Simulation summary

compound & space group & system & theory & remark & electron affinity [eV] & expt. \\
\hline
triclinic Bi14MoO24(1-11) surface & No. 1 & terminated by BiO over Bi2O3, from the bulk band edges & DFT-HSE06 & - & 2.06 & - \\
Dy2O3 & P-3m1 & (01-11) surface, ending in O over Dy, from the bulk band edges & DFT-HSE06 & 4f levels left out & 0.64 & - \\
half-Heusler ErAuSn(311) surface & No. 216 & terminated by a half-occupied layer of Au over Er, from the bulk band edges & DFT-r2SCAN & 4f levels left out & 2.95 & - \\
NiScON & P4/mmm & (001) surface, ending in ScN over NiO, from the bulk band edges & DFT-HSE06 & - & 2.11 & - \\
ceria (CeO2) & - & (110) facet, terminated by a half-occupied layer of CeO2 over CeO2, from the bulk band edges & DFT-r2SCAN & - & 3.70 & CeO2 (Fm-3m): electron affinity 4 eV (from conduction band minimum versus vacuum) \\
monoclinic NiCr2Se4(40-1) surface & No. 12 & terminated by a half-occupied layer of Ni over Se, from the bulk band edges & DFT-r2SCAN & - & 4.88 & - \\
orthorhombic Ba2La2Co4O11(001) surface & No. 47 & terminated by 2 O over Ba, from the bulk band edges & DFT-r2SCAN & - & 2.55 & - \\
triclinic AgMoF6(1-11) surface & No. 2 & terminated by F over 2 F, from the bulk band edges & DFT-HSE06 & - & 5.60 & - \\